{"compound": "clean Ru(10-10)", "system": "recoil ejection of Ru from the surface, one trajectory following a 8.884 eV push of Ru directly away from the surface along its normal, 10 Ru-Ru bonds holding it, 0.68 Å beneath the uppermost atom, 0.92 nm² cell at 0 K", "method": "r2SCAN molecular dynamics", "normal translational energy En of Ru at time 14.19 fs [eV]": 7.85, "normal translational energy En of Ru at time 26.07 fs [eV]": 7.17, "normal translational energy En of Ru at time 40.78 fs [eV]": 6.88, "normal translational energy En of Ru at time 53.41 fs [eV]": 6.20, "normal translational energy En of Ru at time 69.92 fs [eV]": 4.73, "normal translational energy En of Ru at time 89.43 fs [eV]": 3.13}
{"compound": "m-hafnium dioxide", "system": "Y–H defect pair (Y_Hf–H_i), overall spin moment 1 μB when the defect charge is -1, 0 μB when it is -2, metastable arrangement when it is -1", "method": "DD-r2SCAN", "remark": "one charge is never the lowest (negative U); the pair isn't bound at some charges", "charge-state transition level (-/2-) referenced to the VBM [eV]": 3.32, "charge-state transition level (-/2-) under the CBM [eV]": 3.26}